CaNi2Pd2Ga6 (Amm2) by optB88-vdW (remark: doubtful: it includes the strain energy of another functional's geometry) => energy of mixing from CaPd4Ga6 and CaNi4Ga6 in the P-6m2 structure -2.819 meV/atom